Relaxed structures from a DFT study of SiH(NMe2)3 adsorbed on hydroxylated bixbyite In2O3(111), with 3.4 bridging OH per nm²

They can include metastable forms and reference structures, such as a clean host or a free molecule. Learned potentials proposed many of the starting structures, and made any amorphous part.

A slab (C6H31In48N3O78Si), relaxed in r2SCAN+rVV10 with the first 49 atoms held:
167
Lattice="14.3236 0 0 -7.1618 12.4046 0 0 0 32" pbc="T T F"
H 4.276 0.312 5.001
H 11.913 3.546 5
H 5.291 8.563 5
H 0.086 6.326 5.257
H -1.729 9.163 5.256
H 1.632 9.319 5.257
O 4.125 0.157 5.938
O 12.12 3.493 5.937
O 5.232 8.755 5.94
O -0.043 6.332 6.211
O 1.694 9.202 6.211
O -1.659 9.272 6.21
O 3.449 5.996 6.622
O -3.696 6.417 6.621
O 0.241 12.394 6.621
O 8.838 3.029 6.812
O 5.363 3.233 6.812
O 7.277 6.14 6.812
O 10.528 0.131 6.859
O 2.008 3.218 6.858
O 8.942 9.053 6.859
In -1.904 5.331 7.169
In 3.492 8.091 7.17
In -1.595 11.385 7.169
In 3.666 1.933 7.328
In 7.031 1.986 7.265
In 10.812 2.209 7.328
In 9.084 5.096 7.264
In 5.364 5.319 7.264
In 7 8.26 7.328
In -0.003 8.269 7.389
In 1.7 5.216 7.525
In -3.497 8.32 7.525
In 1.79 11.269 7.525
In 0.347 2.245 7.673
In -5.394 10.978 7.673
In 5.04 11.583 7.672
O 1.87 0.644 7.817
O 12.826 1.298 7.816
O 6.782 10.46 7.818
O -0.257 4.351 8.133
O 3.517 10.007 8.134
O -3.268 10.448 8.133
O 5.279 0.783 8.196
O 11.002 4.181 8.196
O 5.197 7.437 8.195
O -1.653 7.294 8.305
O 1.667 7.327 8.305
O -0.021 10.185 8.306
O 7.313 2.243 9.329
O 5.445 4.946 9.329
O 8.72 5.213 9.328
O 10.55 1.845 9.525
O 3.482 2.342 9.525
O 7.446 8.215 9.525
O 1.941 4.884 9.69
O -3.906 8.278 9.69
O 1.957 11.644 9.69
O 0.292 2.024 9.845
O -5.558 11.136 9.846
O 5.258 11.647 9.845
In 2.058 0.87 10.164
In 5.415 1.279 10.207
In 12.536 1.348 10.164
In 10.504 4.051 10.207
In 5.559 7.072 10.206
In 6.883 10.183 10.164
In 0 4.14 10.313
In -3.579 10.331 10.313
In 3.572 10.336 10.313
In 7.159 4.134 10.36
In 8.761 1.198 10.464
In 3.816 4.215 10.464
In 1.785 6.926 10.455
In 8.901 6.989 10.464
In -2.059 7.392 10.456
In 0.266 10.488 10.456
O -0.293 6.255 10.778
O 1.886 9.024 10.779
O -1.601 9.527 10.779
O -1.932 3.393 10.947
O 5.185 9.036 10.947
O -3.261 12.378 10.947
O 6.875 0.046 11.137
O 10.842 5.932 11.137
O 3.761 6.424 11.137
O 5.6 3.041 11.373
O 8.885 3.33 11.374
O 6.993 6.031 11.373
O 12.644 0.948 12.297
O 1.658 0.977 12.297
O 7.176 10.477 12.297
O 9.134 0.842 12.467
O 0.268 3.953 12.49
O 3.322 4.07 12.466
O 9.023 7.49 12.466
O -3.875 10.192 12.49
O 3.599 10.661 12.49
O 1.489 6.976 12.819
O -1.868 7.623 12.819
O 0.371 10.207 12.819
In -0.352 6.031 12.957
In 2.11 9.085 12.957
In -1.765 9.691 12.957
In -1.679 3.046 13.111
In 5.359 9.428 13.11
In -3.687 12.332 13.11
In 14.321 -0.001 13.204
In 7.331 0.004 13.33
In 3.497 6.051 13.329
In 10.65 6.347 13.33
In 8.962 2.952 13.443
In 5.234 3.163 13.443
In 7.281 6.286 13.443
In 10.847 0.174 13.461
In 1.886 2.92 13.461
In 8.745 9.307 13.461
O -2.006 5.05 13.789
O 3.787 8.143 13.789
O -1.789 11.613 13.789
O 7.054 2.12 13.898
O 8.957 5.05 13.898
O 5.468 5.232 13.898
O 3.685 1.834 14.035
O 10.889 2.275 14.036
O 6.904 8.293 14.035
O 0.044 1.931 14.387
O -5.514 11.397 14.387
O 5.462 11.478 14.387
O 2.187 4.766 14.72
O -4.13 8.124 14.72
O 1.936 11.916 14.721
H -0.063 1.806 15.356
H 5.626 11.447 15.356
H -5.569 11.553 15.356
H 2.437 4.7 15.646
H -4.312 7.941 15.646
H 1.869 12.165 15.647
H 3.336 0.443 16.235
H 12.27 2.672 16.238
H 5.878 9.289 16.235
H 11.962 0.947 16.281
H 1.994 1.57 16.279
H 7.524 9.888 16.282
C 2.515 0.809 16.856
C 12.363 1.777 16.859
C 6.603 9.819 16.858
N -0.557 1.541 17.202
H 0.046 3.561 17.215
H -4.097 10.588 17.214
H 4.054 10.654 17.208
N 6.102 11.152 17.198
N -5.551 12.113 17.201
H 2.956 1.274 17.749
H 11.74 1.927 17.752
H 6.785 9.206 17.752
Si 7.159 12.403 17.769
C -0.004 2.706 17.898
C 4.816 11.045 17.892
C -4.815 11.055 17.897
H 1.003 2.505 18.263
H -5.49 10.279 18.26
H 4.481 12.018 18.252
H -0.624 2.992 18.758
H 4.879 10.37 18.755
H -4.261 11.45 18.758
H 7.159 12.401 19.269

A slab (C6H31In48N3O78Si), relaxed in r2SCAN+rVV10 with the first 49 atoms held:
167
Lattice="14.3236 0 0 -7.1618 12.4046 0 0 0 32" pbc="T T F"
H 4.276 0.312 5.001
H 11.913 3.546 5
H 5.291 8.563 5
H 0.086 6.326 5.257
H -1.729 9.163 5.256
H 1.632 9.319 5.257
O 4.125 0.157 5.938
O 12.12 3.493 5.937
O 5.232 8.755 5.94
O -0.043 6.332 6.211
O 1.694 9.202 6.211
O -1.659 9.272 6.21
O 3.449 5.996 6.622
O -3.696 6.417 6.621
O 0.241 12.394 6.621
O 8.838 3.029 6.812
O 5.363 3.233 6.812
O 7.277 6.14 6.812
O 10.528 0.131 6.859
O 2.008 3.218 6.858
O 8.942 9.053 6.859
In -1.904 5.331 7.169
In 3.492 8.091 7.17
In -1.595 11.385 7.169
In 3.666 1.933 7.328
In 7.031 1.986 7.265
In 10.812 2.209 7.328
In 9.084 5.096 7.264
In 5.364 5.319 7.264
In 7 8.26 7.328
In -0.003 8.269 7.389
In 1.7 5.216 7.525
In -3.497 8.32 7.525
In 1.79 11.269 7.525
In 0.347 2.245 7.673
In -5.394 10.978 7.673
In 5.04 11.583 7.672
O 1.87 0.644 7.817
O 12.826 1.298 7.816
O 6.782 10.46 7.818
O -0.257 4.351 8.133
O 3.517 10.007 8.134
O -3.268 10.448 8.133
O 5.279 0.783 8.196
O 11.002 4.181 8.196
O 5.197 7.437 8.195
O -1.653 7.294 8.305
O 1.667 7.327 8.305
O -0.021 10.185 8.306
O 7.317 2.246 9.328
O 5.455 4.944 9.325
O 8.719 5.212 9.328
O 10.55 1.844 9.526
O 3.48 2.341 9.523
O 7.449 8.215 9.524
O 1.94 4.881 9.689
O -3.91 8.279 9.689
O 1.96 11.644 9.693
O 0.292 2.021 9.848
O -5.56 11.14 9.848
O 5.26 11.645 9.848
In 2.058 0.873 10.167
In 5.418 1.281 10.205
In 12.535 1.345 10.167
In 10.502 4.049 10.206
In 5.565 7.068 10.203
In 6.886 10.184 10.163
In 0.001 4.139 10.312
In -3.583 10.332 10.311
In 3.57 10.334 10.32
In 7.164 4.133 10.367
In 8.761 1.199 10.466
In 3.821 4.215 10.454
In 1.788 6.926 10.456
In 8.902 6.987 10.463
In -2.061 7.393 10.452
In 0.269 10.49 10.46
O -0.296 6.253 10.771
O 1.893 9.021 10.785
O -1.609 9.531 10.765
O -1.931 3.389 10.944
O 5.195 9.036 10.939
O -3.264 12.383 10.949
O 6.877 0.054 11.135
O 10.839 5.933 11.132
O 3.768 6.415 11.123
O 5.599 3.042 11.371
O 8.889 3.333 11.381
O 6.991 6.031 11.38
O 12.649 0.941 12.306
O 1.654 0.978 12.312
O 7.185 10.477 12.311
O 9.138 0.854 12.467
O 0.267 3.949 12.495
O 3.329 4.062 12.456
O 9.017 7.485 12.467
O -3.881 10.198 12.491
O 3.611 10.652 12.503
O 1.499 6.954 12.801
O -1.867 7.627 12.806
O 0.361 10.215 12.779
In -0.354 6.032 12.947
In -1.766 9.693 12.94
In 2.098 9.077 12.976
In -1.695 3.053 13.104
In 5.365 9.407 13.094
In -3.67 12.342 13.111
In 14.322 0 13.202
In 7.339 0.008 13.332
In 3.499 6.04 13.313
In 10.647 6.343 13.324
In 5.238 3.16 13.443
In 10.833 0.173 13.477
In 1.895 2.927 13.459
In 8.967 2.947 13.457
In 7.28 6.284 13.452
In 8.752 9.295 13.467
O -2.013 5.055 13.77
O 3.805 8.121 13.752
O -1.783 11.61 13.786
O 7.05 2.123 13.886
O 8.955 5.049 13.9
O 5.466 5.23 13.908
O 3.679 1.835 14.047
O 10.899 2.272 14.038
O 6.91 8.299 14.06
O 0.034 1.939 14.401
O -5.498 11.405 14.402
O 5.477 11.481 14.399
O 2.204 4.746 14.739
O -4.111 8.124 14.713
O 1.925 12.006 14.703
H 1.257 8.911 15.068
H -0.549 7.485 15.265
H -0.108 1.947 15.353
H 5.546 11.364 15.352
H -5.424 11.524 15.355
H 2.591 4.585 15.605
H -4.301 7.942 15.638
H 1.873 11.539 15.552
H -0.416 10.502 15.742
H -0.108 5.836 15.797
H 4.499 7.077 16.041
C -0.375 6.848 16.138
H 4.936 9.338 16.089
Si 1.601 8.766 16.529
H -1.333 6.776 16.667
H 3.047 6.406 16.812
H 3.782 10.509 16.787
C -0.162 10.809 16.759
H -0.197 11.903 16.781
C 3.824 7.165 16.901
C 4.238 9.526 16.919
N 0.66 7.413 16.977
N 3.226 8.49 16.955
N 1.169 10.331 17.13
H -0.939 10.427 17.436
H 4.402 6.965 17.812
H 4.826 9.537 17.847
H 1.081 5.654 18.066
C 0.823 6.71 18.232
C 1.522 10.745 18.48
H 1.589 11.837 18.535
H -0.1 6.734 18.825
H 1.622 7.162 18.822
H 2.483 10.325 18.772
H 0.771 10.422 19.216

A slab (C6H31In48N3O78Si), relaxed in r2SCAN+rVV10 with the first 49 atoms held:
167
Lattice="14.3236 0 0 -7.1618 12.4046 0 0 0 32" pbc="T T F"
H 4.276 0.312 5.001
H 11.913 3.546 5
H 5.291 8.563 5
H 0.086 6.326 5.257
H -1.729 9.163 5.256
H 1.632 9.319 5.257
O 4.125 0.157 5.938
O 12.12 3.493 5.937
O 5.232 8.755 5.94
O -0.043 6.332 6.211
O 1.694 9.202 6.211
O -1.659 9.272 6.21
O 3.449 5.996 6.622
O -3.696 6.417 6.621
O 0.241 12.394 6.621
O 8.838 3.029 6.812
O 5.363 3.233 6.812
O 7.277 6.14 6.812
O 10.528 0.131 6.859
O 2.008 3.218 6.858
O 8.942 9.053 6.859
In -1.904 5.331 7.169
In 3.492 8.091 7.17
In -1.595 11.385 7.169
In 3.666 1.933 7.328
In 7.031 1.986 7.265
In 10.812 2.209 7.328
In 9.084 5.096 7.264
In 5.364 5.319 7.264
In 7 8.26 7.328
In -0.003 8.269 7.389
In 1.7 5.216 7.525
In -3.497 8.32 7.525
In 1.79 11.269 7.525
In 0.347 2.245 7.673
In -5.394 10.978 7.673
In 5.04 11.583 7.672
O 1.87 0.644 7.817
O 12.826 1.298 7.816
O 6.782 10.46 7.818
O -0.257 4.351 8.133
O 3.517 10.007 8.134
O -3.268 10.448 8.133
O 5.279 0.783 8.196
O 11.002 4.181 8.196
O 5.197 7.437 8.195
O -1.653 7.294 8.305
O 1.667 7.327 8.305
O -0.021 10.185 8.306
O 7.322 2.241 9.324
O 5.445 4.937 9.319
O 8.72 5.188 9.331
O 3.466 2.348 9.517
O 7.444 8.207 9.513
O 10.548 1.83 9.554
O 1.934 4.896 9.683
O -3.902 8.28 9.687
O 1.968 11.64 9.723
O 0.3 2.028 9.841
O -5.542 11.13 9.838
O 5.256 11.649 9.853
In 2.047 0.861 10.159
In 5.379 1.31 10.18
In 12.557 1.347 10.152
In 10.498 4.027 10.206
In 5.559 7.085 10.207
In 6.896 10.182 10.159
In 0.007 4.157 10.297
In -3.559 10.327 10.336
In 7.149 4.122 10.351
In 3.807 4.227 10.44
In 8.902 6.978 10.431
In 3.575 10.328 10.358
In 8.758 1.186 10.502
In 1.787 6.952 10.46
In -2.064 7.41 10.464
In 0.279 10.463 10.473
O -0.288 6.276 10.765
O 1.9 9.032 10.847
O -1.588 9.535 10.814
O -1.914 3.392 10.914
O -3.277 12.39 10.949
O 6.859 0.073 11.045
O 5.2 9.055 10.961
O 10.848 5.905 11.116
O 3.758 6.413 11.099
O 5.592 3.035 11.378
O 8.867 3.27 11.37
O 6.979 6.015 11.361
O 1.626 0.986 12.301
O 12.693 0.953 12.3
O 7.262 10.455 12.259
O 3.304 4.067 12.437
O 9.027 7.472 12.414
O 0.276 3.983 12.474
O -3.839 10.165 12.517
O 9.04 0.764 12.62
O 3.605 10.688 12.578
O 1.485 6.985 12.835
O -1.908 7.624 12.789
O 0.372 10.307 12.811
In -0.364 6.066 12.929
In -1.657 3.112 13.071
In 2.1 9.093 13.091
In 5.415 9.435 13.148
In -1.727 9.683 13.064
In -3.738 12.349 13.101
In 7.112 0.114 13.16
In 7.183 12.36 13.234
In 3.506 6.044 13.286
In 10.631 6.325 13.293
In 10.931 0.272 13.358
In 5.174 3.183 13.442
In 7.253 6.29 13.426
In 8.756 9.277 13.426
In 1.871 2.937 13.462
In 8.902 3 13.45
O 3.873 8.086 13.679
O -1.852 11.695 13.735
O 10.864 2.432 13.84
O -1.99 5.093 13.795
O 6.999 2.154 13.897
O 8.919 5.069 13.899
O 5.451 5.226 13.895
O 6.949 8.268 14.042
O 3.642 1.85 14.053
O 0.013 1.961 14.386
O 5.863 11.188 14.438
O -5.408 11.406 14.383
O 2.203 4.754 14.722
O -4.275 8.002 14.768
H 5.253 11.597 15.092
H -0.123 1.966 15.34
H -0.702 7.322 15.314
H 0.531 11.402 15.271
H -5.435 11.519 15.338
O 10.963 0.131 15.438
H 1.2 7.033 15.408
H 9.532 7.655 15.504
N 1.724 9.109 15.529
H 2.554 4.609 15.607
N -1.193 9.364 15.617
H 10.986 1.069 15.665
H -2.392 7.654 15.671
H 3.809 9.345 15.673
H -3.243 9.786 15.824
H 2.83 7.386 15.931
C -1.369 7.928 15.919
H 2.911 10.867 15.89
C 1.792 7.71 16.012
Si 0.347 10.129 16.002
H -2.176 11.192 16.048
C 2.916 9.798 16.104
C -2.3 10.13 16.252
H -1.185 7.69 16.974
H 8.443 0.07 17.148
H 1.49 7.633 17.064
H 2.942 9.662 17.192
H -2.322 9.962 17.334
N 0.404 10.625 17.634
C 1.047 11.869 18.024
H -0.403 8.863 18.454
H 1.987 11.685 18.56
H 7.55 0.045 18.681
C 0.087 9.784 18.769
H 0.988 9.509 19.335
H -0.591 10.301 19.461

A slab (C6H31In48N3O78Si), relaxed in r2SCAN+rVV10 with the first 49 atoms held:
167
Lattice="14.3236 0 0 -7.1618 12.4046 0 0 0 32" pbc="T T F"
H 4.276 0.312 5.001
H 11.913 3.546 5
H 5.291 8.563 5
H 0.086 6.326 5.257
H -1.729 9.163 5.256
H 1.632 9.319 5.257
O 4.125 0.157 5.938
O 12.12 3.493 5.937
O 5.232 8.755 5.94
O -0.043 6.332 6.211
O 1.694 9.202 6.211
O -1.659 9.272 6.21
O 3.449 5.996 6.622
O -3.696 6.417 6.621
O 0.241 12.394 6.621
O 8.838 3.029 6.812
O 5.363 3.233 6.812
O 7.277 6.14 6.812
O 10.528 0.131 6.859
O 2.008 3.218 6.858
O 8.942 9.053 6.859
In -1.904 5.331 7.169
In 3.492 8.091 7.17
In -1.595 11.385 7.169
In 3.666 1.933 7.328
In 7.031 1.986 7.265
In 10.812 2.209 7.328
In 9.084 5.096 7.264
In 5.364 5.319 7.264
In 7 8.26 7.328
In -0.003 8.269 7.389
In 1.7 5.216 7.525
In -3.497 8.32 7.525
In 1.79 11.269 7.525
In 0.347 2.245 7.673
In -5.394 10.978 7.673
In 5.04 11.583 7.672
O 1.87 0.644 7.817
O 12.826 1.298 7.816
O 6.782 10.46 7.818
O -0.257 4.351 8.133
O 3.517 10.007 8.134
O -3.268 10.448 8.133
O 5.279 0.783 8.196
O 11.002 4.181 8.196
O 5.197 7.437 8.195
O -1.653 7.294 8.305
O 1.667 7.327 8.305
O -0.021 10.185 8.306
O 7.317 2.237 9.327
O 5.449 4.939 9.322
O 8.708 5.202 9.322
O 10.554 1.842 9.527
O 3.482 2.337 9.52
O 7.447 8.215 9.522
O 1.933 4.881 9.692
O -3.905 8.279 9.689
O 1.962 11.643 9.69
O -5.561 11.139 9.848
O 5.264 11.647 9.847
O 0.295 2.036 9.855
In 2.055 0.874 10.165
In 5.417 1.273 10.205
In 12.544 1.347 10.162
In 10.501 4.044 10.203
In 5.562 7.069 10.201
In 6.886 10.183 10.165
In -0.003 4.163 10.344
In -3.583 10.328 10.309
In 3.577 10.335 10.309
In 7.159 4.127 10.361
In 3.816 4.213 10.443
In 8.901 6.982 10.448
In 8.762 1.195 10.462
In 1.772 6.918 10.466
In -2.059 7.379 10.466
In 0.271 10.484 10.451
O -0.295 6.261 10.831
O 1.895 9.021 10.768
O -1.602 9.534 10.763
O -1.928 3.384 10.942
O 5.194 9.037 10.945
O -3.266 12.379 10.948
O 6.878 0.041 11.135
O 10.815 5.927 11.114
O 3.766 6.419 11.12
O 5.607 3.03 11.37
O 8.887 3.326 11.376
O 6.983 6.024 11.372
O 12.645 0.94 12.308
O 1.649 0.976 12.309
O 7.179 10.48 12.312
O 3.327 4.053 12.437
O 9.134 0.844 12.465
O 0.26 3.982 12.547
O 8.999 7.483 12.451
O -3.886 10.195 12.492
O 3.609 10.661 12.488
O 1.524 6.957 12.804
O -1.919 7.632 12.782
O 0.377 10.193 12.804
In 2.123 9.076 12.938
In -1.768 9.694 12.929
In -1.69 3.057 13.094
In -0.359 6.101 13.091
In 5.362 9.409 13.107
In -3.674 12.336 13.108
In 7.158 12.401 13.209
In 3.513 6.035 13.302
In 10.615 6.339 13.312
In 0.171 12.4 13.325
In 1.894 2.921 13.45
In 8.959 2.946 13.445
In 5.236 3.147 13.435
In 7.264 6.284 13.441
In 10.838 0.172 13.461
In 8.739 9.293 13.457
O -2.074 5.046 13.72
O 3.799 8.13 13.771
O -1.781 11.606 13.775
O 7.054 2.108 13.897
O 8.928 5.041 13.903
O 5.463 5.216 13.898
O 3.681 1.826 14.041
O 10.894 2.264 14.048
O 6.903 8.293 14.047
O 0.032 1.91 14.401
O -5.501 11.402 14.401
O 5.459 11.456 14.402
O -4.188 8.102 14.732
O 1.931 11.893 14.707
O 2.323 4.67 14.78
H -0.549 8.918 15.032
H 1.574 8.008 15.322
H -0.119 1.933 15.352
H -2.046 8.009 15.421
H 5.521 11.333 15.355
H -5.426 11.518 15.354
H 2.864 4.417 15.536
N -0.22 6.941 15.648
H -4.47 7.858 15.618
H 1.866 12.129 15.637
H -0.584 4.276 15.68
C -1.008 8.176 15.703
H 11.334 3.821 15.873
H 1.794 6.391 15.978
C 1.164 7.275 16.022
H 9.947 4.764 16.384
Si -0.837 5.487 16.478
C 10.972 4.486 16.657
N -2.527 5.689 16.748
H -0.971 8.634 16.702
H 1.208 7.72 17.024
H 1.038 3.499 17.101
H 10.938 3.936 17.61
H 10.225 6.807 17.561
C -3.043 6.585 17.765
H -2.503 7.531 17.782
N 0.091 5.186 17.9
C 1.097 4.151 17.974
H 2.114 4.573 18.006
H -3.003 6.147 18.775
H 0.97 3.536 18.875
H -0.548 6.924 18.894
C 0.159 6.102 19.018
H 1.163 6.538 19.124
H -0.081 5.598 19.964

A slab (C6H31In48N3O78Si), relaxed in r2SCAN+rVV10 with the first 49 atoms held:
167
Lattice="14.3236 0 0 -7.1618 12.4046 0 0 0 32" pbc="T T F"
H 4.276 0.312 5.001
H 11.913 3.546 5
H 5.291 8.563 5
H 0.086 6.326 5.257
H -1.729 9.163 5.256
H 1.632 9.319 5.257
O 4.125 0.157 5.938
O 12.12 3.493 5.937
O 5.232 8.755 5.94
O -0.043 6.332 6.211
O 1.694 9.202 6.211
O -1.659 9.272 6.21
O 3.449 5.996 6.622
O -3.696 6.417 6.621
O 0.241 12.394 6.621
O 8.838 3.029 6.812
O 5.363 3.233 6.812
O 7.277 6.14 6.812
O 10.528 0.131 6.859
O 2.008 3.218 6.858
O 8.942 9.053 6.859
In -1.904 5.331 7.169
In 3.492 8.091 7.17
In -1.595 11.385 7.169
In 3.666 1.933 7.328
In 7.031 1.986 7.265
In 10.812 2.209 7.328
In 9.084 5.096 7.264
In 5.364 5.319 7.264
In 7 8.26 7.328
In -0.003 8.269 7.389
In 1.7 5.216 7.525
In -3.497 8.32 7.525
In 1.79 11.269 7.525
In 0.347 2.245 7.673
In -5.394 10.978 7.673
In 5.04 11.583 7.672
O 1.87 0.644 7.817
O 12.826 1.298 7.816
O 6.782 10.46 7.818
O -0.257 4.351 8.133
O 3.517 10.007 8.134
O -3.268 10.448 8.133
O 5.279 0.783 8.196
O 11.002 4.181 8.196
O 5.197 7.437 8.195
O -1.653 7.294 8.305
O 1.667 7.327 8.305
O -0.021 10.185 8.306
O 7.29 2.261 9.359
O 5.45 4.961 9.364
O 8.741 5.246 9.36
O 10.517 1.845 9.525
O 3.481 2.36 9.564
O 7.472 8.223 9.556
O 1.933 4.906 9.729
O -3.877 8.266 9.717
O 1.928 11.625 9.702
O 0.28 2.015 9.836
O 5.238 11.647 9.841
O -5.541 11.115 9.858
In 2.05 0.862 10.141
In 12.524 1.347 10.129
In 6.867 10.208 10.121
In 5.405 1.298 10.211
In 10.471 4.028 10.187
In 5.616 7.094 10.184
In -0.027 4.148 10.285
In -3.553 10.313 10.334
In 3.552 10.333 10.311
In 7.154 4.159 10.385
In -2.002 7.322 10.368
In 8.739 1.179 10.454
In 3.799 4.225 10.531
In 1.77 6.95 10.458
In 8.925 7.02 10.534
In 0.225 10.458 10.472
O 1.848 9.032 10.846
O 12.358 3.394 10.917
O -3.257 12.364 10.938
O -0.271 6.274 10.993
O 5.187 9.049 10.955
O -1.599 9.359 11.001
O 6.851 0.016 11.142
O -3.43 5.946 11.148
O 3.795 6.464 11.075
O 5.551 3.076 11.423
O 8.873 3.378 11.415
O 7.055 6.088 11.426
O 12.601 0.926 12.275
O 1.662 0.983 12.289
O 7.156 10.537 12.264
O 0.299 3.757 12.362
O 9.103 0.876 12.47
O -3.862 10.218 12.546
O 3.569 10.697 12.485
O 3.306 4.226 12.648
O 9.177 7.494 12.64
O 1.649 6.979 12.927
In 2.102 9.141 13.024
O 0.315 10.191 12.959
In -1.696 3 13.052
In 5.367 9.498 13.098
In -1.791 9.766 13.139
In -3.686 12.403 13.094
In 14.294 0.046 13.182
In 0.075 5.696 13.205
In 3.756 6.249 13.186
In 7.317 0.045 13.341
In 10.696 6.1 13.257
In 8.677 9.425 13.355
In 10.816 0.195 13.466
In 1.874 2.875 13.47
In 8.948 2.937 13.47
In 5.241 3.201 13.507
In 7.349 6.326 13.498
O -1.851 5.065 13.665
O 3.845 8.25 13.837
O -1.801 11.758 13.776
O 7.043 2.152 13.945
O 5.539 5.292 13.94
O 10.893 2.297 14.046
O 8.999 5.039 13.986
O 6.944 8.352 14.025
O 3.66 1.888 14.076
O -2.488 7.906 14.186
O -0.051 1.913 14.373
O -5.546 11.499 14.354
O 5.453 11.468 14.392
O 1.934 11.947 14.735
O 1.197 4.531 14.796
H -0.175 1.959 15.327
H 1.915 4.979 15.256
H 5.522 11.333 15.344
H -5.507 11.543 15.314
O -4.696 8.845 15.407
H 2.132 7.227 15.51
Si -3.082 8.359 15.638
H -2.354 5.475 15.73
H 1.89 12.216 15.658
H 8.959 8.274 15.804
H -0.414 10.659 15.858
H -0.431 8.882 16.041
N -2.325 9.804 16.13
H -2.676 11.877 16.125
H 0.408 5.856 16.402
C -0.888 9.817 16.376
H 10.384 5.194 16.477
C -2.967 5.69 16.605
C 1.851 7.284 16.563
H -4.061 10.871 16.62
C -2.979 10.98 16.676
N 0.494 6.804 16.755
N -3.096 7.123 16.808
H 1.908 8.341 16.846
H 2.607 6.747 17.162
H -2.477 5.237 17.475
H -0.682 9.921 17.45
H -2.708 11.114 17.732
C -3.694 7.46 18.09
C 0.102 6.853 18.151
H 9.603 7.075 18.185
H -3.718 8.543 18.234
H -0.901 6.448 18.27
H 0.083 7.894 18.486
H 0.788 6.305 18.818
H -3.108 7.029 18.911

The free adsorbate (C6H19N3Si), relaxed in r2SCAN+rVV10:
29
C6H19N3Si
Si -0.002 0.001 0.758
H -0.004 0.003 2.246
C -2.239 -1.599 0.779
N -0.925 -1.344 0.231
C -0.626 -2.113 -0.954
H -3.043 -1.316 0.083
H -2.381 -1.031 1.7
H -2.366 -2.663 1.014
H 0.383 -1.888 -1.302
H -1.325 -1.9 -1.778
H -0.684 -3.19 -0.749
C 2.498 -1.146 0.771
N 1.624 -0.129 0.23
C 2.145 0.522 -0.949
H 2.074 -1.56 1.689
H 3.484 -0.729 1.014
H 2.655 -1.979 0.07
H 3.108 1.006 -0.737
H 1.449 1.288 -1.292
H 2.31 -0.183 -1.778
C -1.514 1.596 -0.961
N -0.702 1.473 0.226
C -0.264 2.739 0.771
H -1.826 0.61 -1.306
H -0.976 2.09 -1.786
H -2.416 2.189 -0.761
H -1.121 3.384 1.003
H 0.296 2.58 1.694
H 0.386 3.291 0.075
